Calculated properties

isolated Ir(ads) at step B (triangular microfacet) of Pt(111); transition-state theory on PBEsol (remark: the same calculation in r2SCAN+rVV10 missed its lab check on barriers; functionals disagree on its spin); rate constant k(25 °C) per path for hops along the step's lower edge 0.0095 s⁻¹; rate constant k(100 °C) per path for hops along the step's lower edge 6.9 s⁻¹; rate constant k(250 °C) per path for hops along the step's lower edge 13000 s⁻¹; rate constant k(400 °C) per path for hops along the step's lower edge 820000 s⁻¹
single Sb adatom at a square-microfacet (A-type) step on the Hf(0001) surface; transition-state theory on r²SCAN+rVV10 with PBEsol's prefactor (remark: this method missed its lab check on barriers; the program warned about an electronic state; the slab's magnetism may be an artefact); rate constant k(25 °C) per path for hops along the step's lower edge 2.6e+07 s⁻¹; rate constant k(100 °C) per path for hops along the step's lower edge 2.4e+08 s⁻¹; rate constant k(250 °C) per path for hops along the step's lower edge 3.1e+09 s⁻¹; rate constant k(400 °C) per path for hops along the step's lower edge 1.3e+10 s⁻¹
isolated In(ads) at step B (triangular microfacet) of Ag(111); transition-state theory on r²SCAN+rVV10 (remark: this method missed its lab check on barriers); rate constant k(25 °C) per path for hops along the step's lower edge 9.2e+07 s⁻¹; rate constant k(100 °C) per path for hops along the step's lower edge 6.5e+08 s⁻¹; rate constant k(250 °C) per path for hops along the step's lower edge 6e+09 s⁻¹; rate constant k(400 °C) per path for hops along the step's lower edge 2.1e+10 s⁻¹
a single Zr adatom at a B step (with a triangular microfacet) of Ti(0001); transition-state theory on PBEsol (remark: the same calculation in r2SCAN+rVV10 missed its lab check on barriers); rate constant k(25 °C) per path for hops along the step's lower edge 290000 s⁻¹; rate constant k(100 °C) per path for hops along the step's lower edge 6.7e+06 s⁻¹; rate constant k(250 °C) per path for hops along the step's lower edge 2.5e+08 s⁻¹; rate constant k(400 °C) per path for hops along the step's lower edge 1.8e+09 s⁻¹
single Cr adatom at a close-packed step on vicinal Al(100); transition-state theory on r²SCAN+rVV10 (remark: this method missed its lab check on barriers); rate constant k(25 °C) per path for hops along the step's lower edge 6e+06 s⁻¹; rate constant k(100 °C) per path for hops along the step's lower edge 8.8e+07 s⁻¹; rate constant k(250 °C) per path for hops along the step's lower edge 1.9e+09 s⁻¹; rate constant k(400 °C) per path for hops along the step's lower edge 1e+10 s⁻¹